First-principles data

amorphous InGaZnO4 of low density (5.53 g/cm³), O atom (of a hydroxyl; neighbours Ga at 1.91 Å (which has 4 O), In at 2.08 Å (5 O); H at 0.989 Å; 0.99 Å from the defect) at interstitial H (charge +1; as a hydroxyl; nearest metals Ga at 2.4 Å, Ga at 2.5 Å, In at 2.7 Å, Ga at 2.8 Å and In at 3.5 Å) by HSE06 on r²SCAN geometries (remark: such values missed their lab check; a learned potential made the glass) -> nuclear quadrupole coupling constant C_Q of ¹⁷O 6.63 MHz, asymmetry parameter of the nuclear quadrupole interaction 0.60